1. Hf3NbN4 (space group Pm-3m, cubic), Zr-for-Hf substitution, 8.33% Zr substitution: r²SCAN density of states within about 0.4 eV of the Fermi level 0.383 states/eV per atom
2. bcc Fe (space group Im-3m, cubic), (001) facet, 9.8 Å thick: GGA-PBEsol density of states within about 0.2 eV of the Fermi level 1.241 states/eV per atom, spin polarisation near the Fermi level -3.92 %, largest spin moment on one atom 2.867 μB
3. LiBO2 (space group I-42d, tetragonal), Co-for-B substitution, 1 of 8 replaced: GGA-PBEsol substitution energy 5.79 eV
4. Ge3N4 (space group I-43d), Bi substituting for Ge, 16.7% Bi: HSE calculated widest gap near the Fermi level 0.622 eV, calculated gap between filled and empty levels 0.000 eV
5. LaYO3 (space group C2/m): GGA-PBEsol shortest distance between two atoms 2.158 Å
6. ordered AlP0.5As0.5 (space group P-4m2, tetragonal), (100) facet, 13.9 Å thick: GGA-PBE mean distance to the nearest neighbour 2.406 Å, distance between the film's outermost nuclei 12.52 Å, shortest distance between two atoms 2.345 Å
7. ordered MoSe0.5Te1.5 (space group Pmn2_1, orthorhombic), nanosheet, 1-layer-thick film: vdW-DF-cx (remark: doubtful) ionization potential 4.94 eV
8. GaAlN2 (space group P3m1): GGA-PBEsol lattice constant a 3.147 Å, lattice constant c 15.27 Å